the gas-phase reaction Ru(C2H5)Cp(CO)2 + Si(OH)(OSiH3)3 → Ru(C2H5)(OH)(CO)2 + Si(OSiH3)3(cyclo[CHCHCHCHCH]), second reactant: a molecular model of a lone silanol; surface modeled: silica | transition-state theory with Eckart tunneling on ωB97M-V//ωB97X-D3(BJ) (remark: not checked against measurements; another of the model's groups binds in the highest saddle, which may lie too low) | base-10 logarithm of the high-pressure-limit probability of reaction per collision at 100 °C: -38.5 | base-10 logarithm of the high-pressure-limit probability of reaction per collision at 200 °C: -30.3 | base-10 logarithm of the high-pressure-limit probability of reaction per collision at 300 °C: -25.4 | base-10 logarithm of the high-pressure-limit probability of reaction per collision at 400 °C: -22.7
Zn4SeS3 in P-43m, Ce_Zn center, ordered alloy, chemical potentials referenced to the elemental phases | r2SCAN with HSE06 band edges (remark: not checked against measurements) | defect formation enthalpy with the Fermi energy at midgap: -1.51 eV | most stable charge state with the Fermi level at midgap: 1 e